First-principles data

CuCaRbH4 in P2_1/m, no. 11 by r2SCAN => mean Bader charge (Rb) 0.79 e, mean Bader charge (Ca) 1.49 e, mean Bader charge (Cu) 0.03 e, mean Bader charge (H) -0.58 e
GaSrBa in C2/m, no. 12 by r2SCAN => mean Bader charge (Ba) 0.86 e, mean Bader charge (Sr) 1.02 e, mean Bader charge (Ga) -1.88 e
Cu(H2PO2)2 in Pbca by r2SCAN+rVV10 => mean Bader charge (Cu) 1.30 e, mean Bader charge (H) -0.56 e, mean Bader charge (P) 3.42 e, mean Bader charge (O) -1.47 e
Y4PtPS2 in P2/m by r2SCAN => mean Bader charge (Y) 1.81 e, mean Bader charge (Pt) -2.09 e, mean Bader charge (P) -1.99 e, mean Bader charge (S) -1.58 e
Zn3Pd8As2 in Cmmm, no. 65 by r2SCAN => mean Bader charge (Pd) -0.22 e, mean Bader charge (Zn) 0.49 e, mean Bader charge (As) 0.14 e
Cu13Ge3WS16 in P-43n by r2SCAN => mean Bader charge (Cu) 0.56 e, mean Bader charge (Ge) 1.35 e, mean Bader charge (W) 1.49 e, mean Bader charge (S) -0.80 e
C7H14Ag2N4S2 in P-1, no. 2 by r2SCAN+rVV10 => mean Bader charge (Ag) 0.56 e, mean Bader charge (C) 0.26 e, mean Bader charge (N) -1.25 e, mean Bader charge (H) 0.12 e, mean Bader charge (S) 0.16 e
Bi2Te3-type In2Te3 in R-3m by r2SCAN+rVV10 => mean Bader charge (In) 0.85 e, mean Bader charge (Te) -0.57 e
ScMgPt2 in P4/mmm by r2SCAN => mean Bader charge (Sc) 1.68 e, mean Bader charge (Mg) 1.61 e, mean Bader charge (Pt) -1.65 e
ZnCu2O4 in I4_1/a, no. 88 by r2SCAN => mean Bader charge (Cu) 1.35 e, mean Bader charge (Zn) 1.39 e, mean Bader charge (O) -1.02 e
Ga5Pd6Mn in Cmmm, no. 65 by r2SCAN => mean Bader charge (Mn) 0.90 e, mean Bader charge (Pd) -0.61 e, mean Bader charge (Ga) 0.55 e
TaTiTe4 in C2/m, no. 12 by r2SCAN+rVV10 => mean Bader charge (Ti) 1.45 e, mean Bader charge (Ta) 1.37 e, mean Bader charge (Te) -0.70 e